Computed values

Q: What does DD-r2SCAN give for the Cu_Si defect in α-quartz silicon dioxide (net spin moment: 3 μB for charge 0, 2 μB for charge -1)?
A: The mass-weighted atomic displacement between the relaxed 0 and -1 charge states is 3.00 amu^½ Å and the largest atom displacement on changing charge state, 0/-1 is 0.28 Å.

Q: What does HSE06 give for the Ag_Ga defect in rhombohedral indium gallium zinc oxide (space group #160) (remark: less sure for a partly filled d or f shell; the host's gap may be too narrow)?
A: The (0/1-) defect level above the top of the valence band is 1.74 eV and the (0/1-) defect level below the bottom of the conduction band is 1.30 eV.

Q: What does rev-vdW-DF2 give for the reaction CH2NH* → CH2N* + H* on Ru(10-11) (remark: this method missed its lab check)?
A: The E_TS − E_IS, with the adsorbed reactant as initial state is 1.12 eV and the E_a,app (from the gas-phase reactant) is -1.32 eV.

Q: What does HSE06 ΔSCF on r2SCAN geometries give for an O atom (neighbours In at 2.10 Å (which has 6 O), In at 2.18 Å (5 O), In at 2.20 Å (6 O), In at 2.22 Å (6 O)) in amorphous In-Zn oxide (In:Zn = 1:1) (defect-free, quenched sample 1) (remark: not checked against measurements; a learned potential made the glass)?
A: The ΔBE(O 1s) relative to the O mean in the defect-free film is -0.04 eV.

Task: estimate the r2SCAN-D4//ωB97X-D3(BJ) result for gaseous SiCl2I2 (name: dichlorodiiodosilane) (remark: this method's mean absolute error is over its lab check's limit).
Answer: vertical IP 9.32 eV

Q: What does RPBE on rescaled rev-vdW-DF2 geometries give for inward diffusion of H at the Ir(111) surface (the most weakly bound atom of an adsorbed layer of 10.3 H atoms/nm² (6 per cell), with the others left on the surface, from its most stable site on the surface to that up to 2.15 Å deep) (remark: not checked against measurements; a lower route may have been missed; the saddle leads to a state with another adatom moved)?
A: The overall barrier height excluding zero-point energy is 1.39 eV.

Task: estimate the rev-vdW-DF2//r2SCAN+rVV10 result for MeSH adsorbed on diamond(100)-(2×1), with one H on each dimer atom (coverage 0.99 per nm², intact) (remark: not checked against measurements).
Answer: E_ads (negative for stable adsorption) -0.21 eV

Q: What does harmonic transition-state theory on r2SCAN+rVV10//rev-vdW-DF2 give for the decomposition of surface-bound SiH2F2 to surface-bound SiHF2 and hydrogen adatom on Mo(321) (remark: the same calculation in rev-vdW-DF2 missed its lab check on barriers; it probably has a faster way to split)?
A: The log₁₀ of the forward rate constant k_f (s⁻¹) at 200 °C is 13.0, the log₁₀ of the forward rate constant k_f (s⁻¹) at 300 °C is 13.0, the log₁₀ of the forward rate constant k_f (s⁻¹) at 400 °C is 13.0, the common logarithm of the rate constant of the back reaction in s⁻¹ per site, at 300 °C and unit coverages is 4.9 and the base-10 logarithm of the reactive sticking coefficient at 300 °C is 0.0.

Task: estimate the r2SCAN+rVV10 result for rocksalt Al0.67Sc0.33N co-doped with 8.33% Mg on the cation sublattice and 8.33% O on the anion sublattice (relaxed lattice parameters and positions (zero stress), one Al28Sc16Mg4N44O4 SQS, no configurational averaging).
Answer: volume per cation 18.91 Å³

Q: What does PBEsol give for a rutile TiO2/SnO2 (001) superlattice (1 and 1 cation planes in turn, stress-free, space group Cmm2, the ideal rutile cell's axes a ≤ b) (remark: not checked against measurements)?
A: The lattice constant a is 4.696 Å, the cell length b is 4.696 Å, the c is 3.077 Å, the formula unit volume V_fu is 33.93 Å³ and the largest departure of a unit-cell angle from 90° is 0.5 °.

Task: estimate the r2SCAN+rVV10 result for a freestanding (110)-oriented monoclinic ZrO2 (P21/c) thin film with a thickness of 8 cation layers (surface loading of 1 H2O for every 39 Å² of each face) (remark: not checked against measurements).
Answer: excess energy over the bulk monoclinic (P21/c) polymorph and free H2O molecules at 0 K 274.0 meV per cation

Q: What does r2SCAN+rVV10 give for monoclinic (P21/c) HfO2 with Y on 12.5% of the cation sites and compensating vacancies on 3.12% of the O sites, with the dopants clustered on neighbouring sites (Hf28Y4O62 supercell, cell shape and volume relaxed to zero stress)?
A: The average Bader charge per Y atom is 2.23 e, the average Bader charge per Hf atom is 2.72 e and the average Bader charge per O atom is -1.37 e.

Task: estimate the HSE06 (partly with r2SCAN force constants) + T-matrix and Boltzmann transport result for the F_i defect in bromellite (beryllia) (charge state -1, free-carrier scattering neglected, defect concentration 1 × 10²⁰ cm⁻³, T = 300 K, RTA) (remark: the same calculation in r2SCAN missed its lab check on dopants that give free carriers; the defect's scattering is probably a little low).
Answer: phonon frequency f_50 at 50% of the accumulated κ_ph 6.4 THz and mean free path below which phonons carry 50% of the heat 63 nm

Q: What does ωB97M(2)//PBE0-D3(BJ) give for the gas-phase reaction BiH2(OH) → BiH + H2O (remark: not checked against measurements; spin-orbit coupling is treated only roughly)?
A: The enthalpy change of the reaction at 298 K is -5.8 kJ mol⁻¹.

Task: estimate the DD-PBE0 on HSE06 geometries result for the N_O defect in monoclinic hafnia (charge 0, spin 1/2, on the O site with 3 Hf at a mean 2.08 Å, about C1 symmetry, nucleus: Hf with 6 O at 2.04 to 2.23 Å and 1 N at 2.10 Å, 2.1 Å from the atom with the most spin) (remark: this charge is never the stable one; the isotropic part lacks core polarization).
Answer: isotropic hyperfine coupling constant of ¹⁷⁷Hf -23.7 MHz and dipolar ¹⁷⁷Hf hyperfine coupling constant T (A∥ = a_iso + 2T) 0.86 MHz

Q: What does r2SCAN+rVV10 give for TiO2 in the rutile structure ((001) epilayer at 25% of the pseudomorphic strain on RhO2, SG P42/mnm) (remark: not checked against measurements)?
A: The avg. bond distance for Ti is 1.950 Å, the minimum bond length around Ti is 1.946 Å, the effective CN of Ti atoms is 6, the max. Ti displacement from ideal site is 0.00 Å and the max. O displacement from ideal site is 0.01 Å.

Q: What does B2GP-PLYP-D3(BJ)//ωB97X-D3(BJ) give for gaseous Ni(MeCp)2 (name: bis(methylcyclopentadienyl)nickel) (remark: spin-contaminated)?
A: The vertical IP is 6.65 eV.

Task: estimate the HISS result for the Ta_Si defect in beta-silicon nitride (net spin moment: 0 μB for charge +1, 1 μB for charge 0) (remark: such values missed their lab check).
Answer: vertical transition energy for radiative electron capture, initial charge state +1 2.36 eV, vertical photoionization energy for electron emission from charge state 0 3.92 eV, vertical optical emission energy, defect to valence band, charge 0 before capture 2.70 eV and vertical valence-band-to-defect transition energy, initial charge +1 4.27 eV

Q: What does HSE06 on r2SCAN geometries give for the nearest metal to an H on metal at interstitial H (charge -1) in amorphous In-Ga mixed oxide with a molar In-to-Ga ratio of 1:1 (remark: such values missed their lab check, which had only other elements; a learned potential made the glass; some sites include a lasting rearrangement of the glass; most sites probably have a lower form)?
A: The mean magnitude of the ¹¹⁵In quadrupolar coupling constant C_Q over 6 sites where that atom is In is 276 MHz, the ¹¹⁵In C_Q magnitude (min. of 6 In sites) is 184 MHz, the largest absolute ¹¹⁵In quadrupole coupling constant C_Q among 6 sites where the atom is In is 424 MHz and the spread (1 s.d.) in the absolute value of the nuclear quadrupole coupling constant C_Q of ¹¹⁵In among 6 sites where the atom is indium is 97 MHz.

Task: estimate the RPBE result for the (40-41) twin interface in TaN (WC type) (remark: not checked against measurements; a lower structure may exist).
Answer: grain boundary formation energy 2.346 J/m^2

Q: What does ωB97M-V//ωB97X-D3(BJ) give for the gas-phase dissociation MoCl2(OEt)⁺ → MoCl(OEt) + Cl⁺ (remark: not checked against measurements)?
A: The reaction energy for dissociation at 0 K is 9.27 eV.

Q: What does r2SCAN+rVV10 give for a vacuum-separated Hf0.5Zr0.5O2 (100) slab containing 8 cation planes and constructed from the tetragonal structure (space group P42/nmc) (+1.5% equibiaxial strain, adsorbate-free, plane-by-plane Hf/Zr alternation, hkl relative to a 3.6 × 3.6 × 5.2 Å cell) (remark: not checked against measurements; the film left that phase as it relaxed, and what it became depends on the search)?
A: The cation layer 1 effective coordination number (layers numbered from the surface, mean of top and bottom) is 5.5, the cation layer 2 effective coordination number (layers numbered from the surface, mean of top and bottom) is 6.4, the cation layer 3 effective coordination number (layers numbered from the surface, mean of top and bottom) is 6.1 and the cation layer 4 effective coordination number (layers numbered from the surface, mean of top and bottom) is 6.2.

Q: What does HSE06 give for an O vacancy near the interface of amorphous SiO2 on amorphous InGaZnO4 (3.0 Å into the amorphous SiO2 from interface 2, at a site bonded to 2 Si) (remark: one site in one model; one charge is only metastable; not converged with the cell's size; this method missed its lab check)?
A: The thermodynamic transition level ε(+2/0) relative to the valence band maximum of amorphous SiO2 is 5.11 eV and the trap depth below the conduction band of amorphous SiO2, +2/0 transition is 2.36 eV.

Task: estimate the ωB97M-V//PBE0-D3(BJ) result for the gas-phase reaction MoHI2 → MoI + HI (remark: not checked against measurements).
Answer: enthalpy change of the reaction at 298 K 182.1 kJ mol⁻¹, reaction Gibbs free energy at 298 K and 1 bar 147 kJ mol⁻¹, reaction Gibbs free energy at 500 K and 1 bar 122 kJ mol⁻¹ and reaction Gibbs free energy at 700 K and 1 bar 98 kJ mol⁻¹

Q: What does CCSD(T)//ωB97X-D3(BJ) give for H atom loss from gaseous NH2F to form NHF (remark: not checked against measurements)?
A: The bond dissociation energy (BDE) at 0 K is 3.82 eV.

Q: What does HISS give for an N(Si)2 dangling-bond defect near the interfaces of Si3N4 with the polar faces of Al0.25Ga0.75N (1.8 Å into the amorphous Si3N4 from interface 2, the N face, (000-1), of Al0.25Ga0.75N against Si3N4, total charge 0, reaction: among the atoms of N• + H2, a step that breaks N-H and N-H and forms N-Si, N-H and Si-H) (remark: one path at one site in one model; a more direct path may be much lower; the dangling bond's spin starts on another atom; more than one step, with one saddle converged; the products have a lower arrangement; not checked against measurements)?
A: The activation energy of the reverse reaction is 0.27 eV.

Q: What does HSE06 give for a vacancy of In next to interstitial H in CuAu-I ordered InGaAs2 (space group P-4m2) (an ordered alloy, in its lowest form at each charge) (remark: not checked against measurements)?
A: The lowest principal value of the force dipole tensor at defect charge q = -1, Fermi level at the top of the valence band (positive when it dilates the crystal) is -13.1 eV, the median eigenvalue of P_ij for q = -1 and E_F = E_v (positive = lattice expansion) is -6.9 eV and the maximum eigenvalue of the elastic dipole tensor P_ij for q = -1 and E_F = E_VBM (positive = expansive) is -1.6 eV.

Task: estimate the RPBE on rev-vdW-DF2 geometries result for one molybdenum atom on an unsupported 1H-phase NbS2 monolayer with one sulfur vacancy on the upper side (remark: the same calculation in r2SCAN+rVV10 missed its lab check).
Answer: binding energy at the most stable site, relative to the free atom (positive = bound) 4.23 eV, saddle-point energy for passing through, measured from the free-atom limit -2.43 eV, energy of the most strongly bound site measured from the adatom state on the pristine sheet 0.12 eV and transition-state energy for passing through the sheet, relative to an adatom on the pristine sheet 1.91 eV

Q: What does rev-vdW-DF2//r2SCAN+rVV10 give for SiH2 adsorbed on silicon (100)-(2×1) terminated with one H per dimer atom (coverage 0.85 per nm², reacted: its Si on 2 Si, inserted into a surface bond, and in the surface 1 Si-Si bond opened) (remark: not checked against measurements; other products may be lower)?
A: The adsorption energy of the reacted state relative to the gas-phase molecule (negative if exothermic) is -2.96 eV.

Q: What does harmonic transition-state theory on RPBE//rev-vdW-DF2 give for the decomposition of chemisorbed or physisorbed AlHCl to surface-bound AlH and Cl on Al/Co-terminated CoAl(110)?
A: The log₁₀ of the forward rate constant k_f (s⁻¹) at 200 °C is -0.5, the log₁₀ of the forward rate constant k_f (s⁻¹) at 300 °C is 1.8, the log₁₀ of the forward rate constant k_f (s⁻¹) at 400 °C is 3.3 and the common logarithm of the rate constant of the back reaction in s⁻¹ per site, at 300 °C and unit coverages is 9.8.

Task: estimate the r2SCAN+rVV10 on rev-vdW-DF2 geometries result for an ordered monolayer of the phosphonic acid C11H23O3P (R-PO(OH)2 → RPO3H* + H*, R = undec-10-enyl, H* on a surface anion) on bare α-Al2O3(0001) (3.41 molecules per nm², 2 per cell) (remark: this kind of calculation missed its lab check; such changes were mostly too negative; protons moved, so the layer isn't quite the equation's product; includes a rearrangement of the surface).
Answer: change in work function after coating, taken as the vacuum-level step with band bending neglected 0.77 eV

Q: What does r2SCAN give for scandium-doped wurtzite GaN (45.8% of cation sites) (zero stress, one Ga26Sc22N48 SQS supercell, coherent switching path through the planar layered-hexagonal structure) (remark: not checked against measurements)?
A: The transition-state energy for polarization switching, relative to the initial polar state is 119.9 meV per formula unit and the reaction energy of polarization switching, E_final − E_initial, without dopant rearrangement is -1.5 meV per formula unit.